Calculated properties

formula, case, theory, remark, ¹¹⁵In nuclear quadrupole coupling constant (C_Q) [MHz], EFG asymmetry parameter η
amorphous InGaZnO4 of low density (5.53 g/cm³), "In atom (with a share of the trapped electrons; neighbours O at 2.12, 2.18, 2.25 and 2.41 Å; nearest metal In at 2.84 Å; 1.97 Å from the defect) at an O vacancy holding one H (charge -1; as H on metal; the missing O was bonded to 4 In; nearest metals In at 1.9 Å, In at 2.0 Å, In at 2.5 Å, In at 2.7 Å and Ga at 3.6 Å)", r²SCAN, "such values missed their lab check, which had only other elements; a learned potential made the glass; metals trap two of the electrons, and in HSE06 such forms are almost never as stable as charge +1; includes a lasting rearrangement of the glass", -262, 0.88